DFT results

1. ordered MoS1.5Te0.5 (P3m1), neutral S vacancy defect (site 3 of 3), 24-atom supercell, elemental reference states: DFT-r2SCAN (remark: doubtful: it includes the strain energy of another functional's geometry) formation energy 3.17 eV
2. cubic TiSrO3 (Pm-3m), neutral Ti vacancy defect, periodic cell with 40 atoms: DFT-PBE (remark: doubtful: the moment doesn't fit the electron count, so bands are partly filled on this k-mesh) M_tot per cell 3.332 μ_B, maximum site-projected spin moment 0.351 μ_B
3. ordered AlSb0.5As0.5 (P-4m2), Se atom occupying an As lattice site, 1 in every 8 substituted: DFT-PBE calculated widest DOS gap near the Fermi level E_F 0.636 eV, calculated gap between the highest occupied and lowest unoccupied levels 0.000 eV
4. MoHfSe3Te (P3m1), neutral Mo vacancy defect, periodic cell with 24 atoms: DFT-PBE (remark: doubtful) density of states N(E) averaged over approximately E_F ± 0.4 eV 0.747 states/eV per atom